Calculated properties

Compound & Space group & Case & Theory & Remark & Energy of formation [eV] \\
\hline
HfZrO₄ & Pc, #7 & neutral interstitial copper, 24-atom supercell, elemental reference states & GGA-PBEsol & - & 4.24 \\
InGaS₂ & Pmn2₁, #31 & neutral indium vacancy, 32-atom supercell, elemental reference states & DFT-LDA & doubtful: it includes the strain energy of another functional's geometry & 3.38 \\
GaB₅As₆ & Cm, #8 & neutral arsenic vacancy (site 4 of 6), 36-atom supercell, elemental reference states & PBEsol+D3 & doubtful: it includes the strain energy of another functional's geometry & 5.23 \\
Ta2WMoC4 & Amm2 & neutral W-on-Ta antisite (site 1 of 2), 24-atom cell, from the pure elements & r²SCAN & - & 0.15 \\
chalcopyrite GaAlP₂ & - & neutral phosphorus antisite on the gallium site, 32-atom supercell, elemental reference states & PBE+D3(BJ) & doubtful: it includes the strain energy of another functional's geometry & 2.52 \\
chalcopyrite CuInSe₂ & I4̄2d, #122 & neutral copper antisite on the indium site, 32-atom supercell, elemental reference states & AM05 & - & 1.54 \\
HfZrTiN₃ & P3m1, #156 & neutral hafnium vacancy, 24-atom supercell, elemental reference states & GGA-PBEsol & - & 3.40 \\
In₅As₂Sb₃ & Cm, #8 & neutral indium vacancy (site 4 of 5), 30-atom supercell, elemental reference states & BLYP & doubtful: it includes the strain energy of another functional's geometry & 1.56 \\
HfZrSi₂O₈ & I4̄m2, #119 & neutral oxygen self-interstitial, 36-atom supercell, elemental reference states & MACE-MPA-0 (machine-learned potential) & - & 2.52 \\
cotunnite-type CaH₂ & - & neutral interstitial oxygen, hydrogen-rich, 48 atoms/cell & GGA-PBE & - & -3.58 \\
Pt₂SSe₃ & P3m1, #156 & neutral selenium antisite on the sulfur site, 24-atom supercell, elemental reference states & PBE+D3(BJ) & - & 0.07 \\
GeSiN₂O & Cm, #8 & neutral oxygen vacancy (next to 2 Si), 30-atom supercell, elemental reference states & PBE+D3(BJ) & doubtful: it includes the strain energy of another functional's geometry & 5.63 \\
Si₂CGe & P4̄m2, #115 & neutral carbon vacancy, 32-atom supercell, elemental reference states & GGA-PBEsol & doubtful: it includes the strain energy of another functional's geometry & 0.37 \\
CaF₂ & I4/mmm, #139 & neutral fluorine vacancy, (001) biaxial strain ε = +1%, 24-atom cell, Ca-rich limit & GGA-PBE & - & 0.67 \\
InGaPAs & R3m, #160 & neutral interstitial hydrogen, -0.75% biaxial strain in the (0001) plane of the ordered structure, 28-atom supercell, referenced to the pure elements & GGA-PBE & - & 1.58 \\
Cd₃HgSe₄ & R3m, #160 & neutral selenium vacancy (site 1 of 4), 32-atom supercell, elemental reference states & rev-vdW-DF2 & doubtful: it includes the strain energy of another functional's geometry & 2.18 \\
BiGaO3 & R3c & neutral O vacancy, 30-atom cell, from the pure elements & MACE-MPA-0 (machine-learned potential) & - & 3.84 \\
antifluorite Li₂S & Fm3̄m, #225 & neutral lithium vacancy, sulfur-rich, 48 atoms/cell & PET-OMat-S (machine-learned potential) & - & 0.51 \\
KMgBi & P4/nmm, #129 & neutral interstitial oxygen, 24-atom supercell, elemental reference states & GGA-PBE & - & -2.51 \\
CoCuAl2 & P4/mmm & neutral Cu-on-Co antisite, 32-atom cell, from the pure elements & r²SCAN & doubtful: it includes the strain energy of another functional's geometry & 0.84 \\
Mo₂SSeTe₂ & P3m1, #156 & neutral selenium antisite on the tellurium site (site 1 of 2), 24-atom supercell, elemental reference states & PBE+D3(BJ) & - & -0.74 \\
HfNbC₂ & P4/mmm, #123 & neutral hafnium vacancy, 32-atom supercell, elemental reference states & GGA-PBEsol & doubtful & 7.32 \\
WMoAl₁₀ & P312, #149 & neutral aluminum vacancy (site 5 of 5), 36-atom supercell, elemental reference states & GGA-PBEsol & doubtful: it includes the strain energy of another functional's geometry & 2.14 \\
GaAl₇ & Cmmm, #65 & neutral gallium vacancy, gallium-rich, 32 atoms/cell & PET-OMat-S (machine-learned potential) & - & 0.36 \\